{"compound": "hydroxylated (101) surface of α-cristobalite SiO₂, 4.9 OH nm⁻², all single silanols", "system": "reaction O-H* + Hf(NEt2)4 → O-Hf(NEt2)3* + HNEt2 (first ligand exchange), A = 1.63 nm² per surface cell", "method": "ωB97M-V//r2SCAN+rVV10", "remark": "not checked against measurements; includes a rearrangement after desorption; other bonds change too", "product desorption energy [eV]": -0.44}
{"compound": "hydroxylated α-Al₂O₃(0001) with 15.3 bridging OH/nm²", "system": "reaction O-H* + Zr(NMe2)4 → O-Zr(NMe2)3* + HNMe2 (first ligand exchange), A = 1.37 nm² per surface cell", "method": "ωB97M-V//r2SCAN+rVV10", "remark": "not checked against measurements; includes a rearrangement after desorption", "product desorption energy [eV]": -0.06}
{"compound": "otherwise hydrogen-terminated GaN(0001) surface with one substitutional magnesium atom on the nearest same-sublattice top-layer site not bonded to the reaction site", "system": "reaction CH3* + H* → CH4(g) (recombinative desorption) at two neighbouring top atoms (Ga-CH3 and Ga-H), 0.75 ML H coverage, 1.05 nm² surface cell", "method": "HSE06-D3(BJ)//r2SCAN+rVV10", "remark": "not checked against measurements; the surface rearranged as it relaxed", "product desorption energy [eV]": 0.34}
{"compound": "chlorine-terminated Si(001)-2×1 surface", "system": "reaction SiH4(g) + Cl* → SiH3* + HCl(g) (exchange with a surface group; the two bonds swap partners) at a surface Ge atom next to Ge, A = 2.36 nm² per surface cell", "method": "ωB97M-V//r2SCAN+rVV10", "remark": "not checked against measurements; includes a rearrangement after desorption; other bonds change too", "product desorption energy [eV]": -0.07}
{"compound": "Si(100)-(2×1) with one OH and one H per dimer, all OH on the same side of the dimer row", "system": "reaction O-H* + GaMe3 → O-GaMe2* + CH4 (first ligand exchange), A = 1.18 nm² per surface cell", "method": "ωB97M-V//r2SCAN+rVV10 with a CCSD(T) cluster correction", "remark": "not checked against measurements; includes a rearrangement after desorption", "product desorption energy [eV]": -0.11}
{"compound": "Pt(111) with 8.4 F per nm² on its terrace", "system": "etch step *PtF4 + *F → PtF5(g) (the Pt is an adatom, and takes F from the terrace), 1.07 nm² cell", "method": "RPBE//r2SCAN+rVV10", "remark": "not checked against measurements; the open-shell product is less sure", "desorption energy of the gaseous product from its lowest adsorbed form found [eV]": 0.91}
{"compound": "4H-SiC(0001), with one OH on each top Si atom", "system": "reaction O-H* + Hf(NMe2)4 → O-Hf(NMe2)3* + HNMe2 (first ligand exchange), A = 0.98 nm² per surface cell", "method": "HSE06-D3(BJ)//r2SCAN+rVV10", "remark": "not checked against measurements; includes a rearrangement after desorption; on the hexagonally stacked one of this polytype's two terraces; other bonds change too", "product desorption energy [eV]": -0.57}
{"compound": "fluorinated (1̄11) surface of monoclinic ZrO₂ with 18.0 F atoms per nm²", "system": "ligand transfer F* + SiHCl(CH3)2 → Cl* + SiHF(CH3)2, which hands Cl to a top Zr atom (originally bonded to 5 F and 3 O), surface area of 1.33 nm² per cell", "method": "r2SCAN+rVV10", "remark": "not checked against measurements; includes a rearrangement after desorption; the ligand ends on another atom; the starting site has a lower form; the surface is metastable, as it has a lower form", "E_des of the gaseous product [eV]": -0.37}
{"compound": "Cl-covered Mo(110) (3.6 Cl atoms per nm² on the terrace)", "system": "etch step *MoCl4 + *Cl → MoCl5(g) (the Mo is an adatom, and takes Cl from the terrace), surface area of 1.12 nm² per cell", "method": "r2SCAN+rVV10", "remark": "not checked against measurements; a structure isn't fully relaxed; its electronic state is in doubt; the open-shell product is less sure", "desorption energy of the gaseous product from its lowest adsorbed form found [eV]": 6.75}
{"compound": "Ge(110) surface with each topmost Ge atom bonded to one H atom", "system": "etch step (*Ge)(*GeH)2GeH + HBr(g) → (*Ge)(*GeH)2GeBr + H2(g) (HBr replacing H), simulation cell of 1.36 nm²", "method": "HSE06-D3(BJ)//r2SCAN+rVV10", "remark": "not checked against measurements; includes a rearrangement after desorption", "desorption energy of the gas-phase product [eV]": -0.56}
{"compound": "Cl-covered Rh(111) (6.0 Cl atoms per nm² on the terrace)", "system": "etch step *RhCl2 + *Cl → RhCl3(g) (the Rh is an adatom, and takes Cl from the terrace), surface area of 0.99 nm² per cell", "method": "RPBE//r2SCAN+rVV10", "remark": "not checked against measurements; its electronic state is in doubt; r2SCAN+rVV10's magnetism here may be an artefact; the open-shell product is less sure", "E_des of the gaseous product [eV]": 1.35, "desorption energy of the gaseous product from its lowest adsorbed form found [eV]": 1.47}
{"compound": "bare In0.5Ga0.5As(110)", "system": "etch step *AsH2 + *AsH → *As + AsH3(g) (AsH3 forming from AsH2 and a neighbouring AsH; once the site has reacted with 3 HF), 1.46 nm² cell", "method": "r2SCAN+rVV10", "remark": "not checked against measurements; a better way to the gas may need less; the alloy is an ordered stand-in", "E_des of the gaseous product [eV]": 0.84}
{"compound": "GaN(0001), with three Cl for every four top Ga atoms", "system": "etch step *GaCl + *N + HF(g) + HF(g) → *GaCl-F + *N-H + HF(g) (HF splitting its H-F bond over GaCl and N, with a second HF as the proton's relay), site with one N atom initially bonded to four Ga atoms (1.93, 1.94, 1.95, 1.98 Å), 1.05 nm² surface cell", "method": "HSE06-D3(BJ)//r2SCAN+rVV10", "remark": "not checked against measurements; a better way to the gas may need less; other bonds change too; the polar slab has an unscreened field; the product isn't quite the equation's", "E_des of the gaseous product [eV]": 0.02}
{"compound": "Ru(0001), with a quarter layer of O in hcp hollows (2×2)", "system": "etch step *Ru + *OH + HBr(g) → *Ru-Br + H2O(g) (HBr turning OH into H2O; once the site has reacted with 1 HBr), surface area of 1.01 nm² per cell", "method": "rev-vdW-DF2//r2SCAN+rVV10", "remark": "not checked against measurements; a better way to the gas may need less; other bonds change too; the reference surface relaxed to a lower form", "E_des of the gaseous product [eV]": 0.29}
{"compound": "β-Si₃N₄(0001) with OH and NH coverages of 6.0 and 6.0 nm⁻²", "system": "etch step (*N)2(*NH)SiF + HF(g) + HF(g) → (*N)(*NH)SiF2 + *NH + HF(g) (HF breaking the Si-N back bond (to *N), with a second HF as the proton's relay), simulation cell of 1.50 nm²", "method": "HSE06-D3(BJ)//r2SCAN+rVV10 with a ωB97M-V cluster correction", "remark": "not checked against measurements; a better way to the gas may need less; the surface is metastable, as it has a lower form", "desorption energy of the gas-phase product [eV]": 0.25}
{"compound": "Cl-covered Nb(110) (3.3 Cl atoms per nm² on the terrace)", "system": "etch step *NbOCl2 + *Cl → NbOCl3(g) (the Nb is an adatom, and takes Cl from the terrace), surface area of 1.23 nm² per cell", "method": "rev-vdW-DF2//r2SCAN+rVV10", "remark": "not checked against measurements", "E_des of the gaseous product [eV]": 4.32, "desorption energy of the gaseous product from its lowest adsorbed form found [eV]": 4.76}